Computed values

MACE-MPA-0 (machine-learned potential) gives the (110) surface plane of Na2HgSe2 in I4/mmm, tetragonal (9.0 Å thick) a surface energy of 0.17 J/m².
MACE-MPA-0 (machine-learned potential) gives the (100) surface plane of Sc2Pt2Ga in Immm, orthorhombic (6.3 Å thick) a surface energy of 1.32 J/m².